Simulation summary

compound	symmetry	system	method	remark	defect formation energy [eV]
In<sub>4</sub>Sb<sub>2</sub>AsP	#111	neutral In on the As site (In<sub>As</sub>), vs. pure elements, 32 atoms/cell	PET-OMat-S (machine-learned potential)	-	1.5
ordered Ge<sub>0.5</sub>Si<sub>0.5</sub>O<sub>2</sub>	#4	neutral O vacancy (V<sub>O</sub>) (site 3 of 4), vs. pure elements, 24 atoms/cell	SevenNet-0+D3(BJ) (machine-learned potential)	-	5.2
NbSi<sub>2</sub>	#153	neutral interstitial H (H<sub>i</sub>), niobium-rich, 27 atoms/cell	r2SCAN	-	0.8
LiAgSe	#4	neutral Ag on the Li site (Ag<sub>Li</sub>) (4-fold site), vs. pure elements, 24 atoms/cell	PET-MAD-S 1.6 (machine-learned potential)	-	1.9
ordered Cd<sub>0.75</sub>Zn<sub>0.25</sub>S	#215	neutral Cd vacancy (V<sub>Cd</sub>), vs. pure elements, 32 atoms/cell	PET-OMat-S (machine-learned potential)	-	3.9
AlGa3B2P6	Pm	neutral P-on-Ga antisite (site 2 of 3), 24-atom cell, from the pure elements	MACE-MPA-0 (machine-learned potential)	-	1.3
BiSbTe<sub>3</sub>	#160	neutral Bi vacancy (V<sub>Bi</sub>), vs. pure elements, 35 atoms/cell	LDA	doubtful: it includes the strain energy of another functional's geometry	2.1
L21 TiRu<sub>2</sub>Al	-	neutral Ru vacancy (V<sub>Ru</sub>), vs. pure elements, 32 atoms/cell	rev-vdW-DF2	doubtful: it includes the strain energy of another functional's geometry	2.3
Y<sub>2</sub>GeSiO<sub>7</sub>	#8	neutral Si vacancy (V<sub>Si</sub>), vs. pure elements, 55 atoms/cell	r2SCAN+D3(BJ)	doubtful: it includes the strain energy of another functional's geometry	16.1
In2Ga2PAs3	Pmm2	neutral In-on-P antisite, 32-atom cell, from the pure elements	LDA	doubtful: it includes the strain energy of another functional's geometry	1.6
NiAs-type PtSn	#194	neutral Pt vacancy (V<sub>Pt</sub>), tin-rich, 32 atoms/cell	PET-OMAD-S (machine-learned potential)	-	0.2
Bi<sub>2</sub>Sb<sub>2</sub>SeTe<sub>5</sub>	-	neutral Bi vacancy (V<sub>Bi</sub>) in a sheet, vs. pure elements, 20 atoms/cell	PBEsol	-	2.0
LiC	#71	neutral C interstitial (C<sub>i</sub>), carbon-rich, 32 atoms/cell	PBE	-	1.9
Mg<sub>2</sub>GeSiO<sub>6</sub>	#146	neutral Mg on the Si site (Mg<sub>Si</sub>), vs. pure elements, 40 atoms/cell	r2SCAN	doubtful: it includes the strain energy of another functional's geometry	5.8
rock-salt PbTe	Fm-3m	neutral Pb-on-Te antisite, 32-atom cell, Pb-rich	PBEsol	-	1.4
ordered Sn<sub>0.125</sub>Ge<sub>0.125</sub>Si<sub>0.75</sub>	#111	neutral Ge vacancy (V<sub>Ge</sub>), vs. pure elements, 32 atoms/cell	LAK	doubtful: it includes the strain energy of another functional's geometry	2.9
ZrSn<sub>2</sub>GeO<sub>8</sub>	#82	neutral O vacancy (V<sub>O</sub>) (next to 2 Sn and 1 Zr), vs. pure elements, 24 atoms/cell	PBE	-	3.1
InGaAsSb	Pm	neutral As vacancy (next to 3 Ga and 1 In), 32-atom cell, from the pure elements	PBEsol	doubtful: it includes the strain energy of another functional's geometry	2.4
ordered Mg<sub>0.75</sub>Zn<sub>0.25</sub>O	#25	neutral O vacancy (V<sub>O</sub>) (site 2 of 4), +0.75% biaxial strain in the (010) plane (hexagonal {0001}), 32-atom supercell, referenced to the pure elements	MS2	doubtful: it includes the strain energy of another functional's geometry	5.2
KLuF₄ (potassium lutetium fluoride)	R3̄m, No. 166	neutral antisite K on the Lu sublattice, 24-atom cell, from the pure elements	PET-OMat-S+D3(BJ) (machine-learned potential)	-	12.3
GeSi<sub>2</sub>	#12	neutral Si vacancy (V<sub>Si</sub>) (next to 2 Ge and 2 Si), germanium-rich, 36 atoms/cell	MACE-MPA-0 (machine-learned potential)	-	2.3
LaIn<sub>2</sub>N<sub>3</sub>	#164	neutral N interstitial (N<sub>i</sub>), vs. pure elements, 24 atoms/cell	r2SCAN+D4	doubtful: it includes the strain energy of another functional's geometry	2.5
half-Heusler TiPtGe	-	neutral Ge on the Pt site (Ge<sub>Pt</sub>), vs. pure elements, 24 atoms/cell	PBE	doubtful	4.7
HfZrO4	I41/a	neutral Zr-on-Hf antisite, 24-atom cell, from the pure elements	vdW-DF-cx	doubtful: it includes the strain energy of another functional's geometry	0.3
Al3BAs4	R3m	neutral As vacancy (site 4 of 4), 32-atom cell, from the pure elements	RPBE	doubtful: it includes the strain energy of another functional's geometry	3.2
HfZrTi2Si8	Cm	neutral Hf interstitial, 24-atom cell, from the pure elements	PET-OMAD-S (machine-learned potential)	doubtful: a label or description may not fit the structure that was computed	3.6
SiAl<sub>7</sub>	#123	neutral Al vacancy (V<sub>Al</sub>) (site 1 of 3), silicon-rich, 32 atoms/cell	PBEsol	doubtful	1.0
ordered MoSe<sub>1.5</sub>Te<sub>0.5</sub>	#156	neutral Mo vacancy (V<sub>Mo</sub>) (next to 3 Se and 3 Te), vs. pure elements, 24 atoms/cell	r2SCAN+rVV10	doubtful: it includes the strain energy of another functional's geometry	4.0
SiC	#8	neutral Si vacancy (V<sub>Si</sub>) (site 5 of 5), silicon-rich, 30 atoms/cell	MACE-MPA-0 (machine-learned potential)	-	2.4
ordered TaSi<sub>0.5</sub>Ge<sub>0.5</sub>	#25	neutral Ta vacancy (V<sub>Ta</sub>) (next to 4 Ge, 2 Si and 6 Ta), vs. pure elements, 32 atoms/cell	r2SCAN+SOC	doubtful: it includes the strain energy of another functional's geometry	2.3
ordered Ge<sub>0.75</sub>Si<sub>0.25</sub>	#2	neutral Si interstitial (Si<sub>i</sub>), germanium-rich, 32 atoms/cell	PBEsol	doubtful: it includes the strain energy of another functional's geometry	2.7
HfSn<sub>3</sub>O<sub>8</sub>	#47	neutral Sn vacancy (V<sub>Sn</sub>) (site 3 of 3), vs. pure elements, 24 atoms/cell	revTPSS	doubtful: it includes the strain energy of another functional's geometry	12.8